VPd2Pt9 [P4/mmm, #123]
functional: r2SCAN + SOC
Pd orbital moment for magnetization along the c axis: -0.012 μB
orbital moment per Pd atom (M ∥ a): -0.015 μB

ZrCrP [Pnma]
functional: r2SCAN + SOC
Cr orbital moment for magnetization along the c axis: -0.007 μB
orbital moment per Cr atom (M ∥ a): -0.007 μB

CrMn2Rh [P4/mmm]
functional: r2SCAN + SOC
Mn orbital moment for magnetization along the c axis: 0.011 μB
Rh orbital moment for magnetization along the c axis: 0.026 μB
orbital moment per Cr atom (M ∥ a): -0.009 μB
orbital moment per Mn atom (M ∥ a): 0.011 μB
orbital moment per Rh atom (M ∥ a): 0.030 μB

ZrFeCoGe2 [I-4m2, #119]
functional: r2SCAN + SOC
Fe orbital moment for magnetization along the c axis: 0.059 μB
orbital moment per Fe atom (M ∥ a): 0.073 μB

Ti4NiAu [P4/mmm]
functional: r2SCAN + SOC
orbital moment per Ni atom (M ∥ a): 0.024 μB

V5MoFe4 [P4/mmm, #123]
functional: r2SCAN + SOC
Mo orbital moment for magnetization along the c axis: 0.000 μB
orbital moment per Mo atom (M ∥ a): -0.002 μB

CsBiMnSe3 [Cmcm, #63]
functional: r2SCAN + SOC
mL(Mn) with the spin axis along [0.10 1 0]: 0.019 μB
mL(Mn) with the spin axis along [1 −0.01 0]: 0.017 μB

MnNi3Ge2 [P63/mmc, #194]
functional: r2SCAN + SOC
Mn orbital moment for magnetization along the c axis: 0.018 μB
orbital moment per Mn atom (M ∥ a): 0.014 μB